{"formula": "bare (100) face of TiN", "case": "surface Ti atom (bonded to 5 N, and to O of the adsorbate; 0.1 Å below the adsorbate-free surface's top heavy atom) beside intact adsorbed COS, coverage 0.86 per nm²", "xc": "r2SCAN ΔSCF on r2SCAN+rVV10 geometries", "remark": "its lab check passed, but had no case like this", "Ti 2p3/2 CLS relative to the substrate component [eV]": 0.24, "initial-state contribution to the substrate-referenced titanium 2p3/2 binding-energy shift [eV]": 0.31, "Ti 2p3/2 core-level shift from the substrate line (final-state part only) [eV]": -0.07}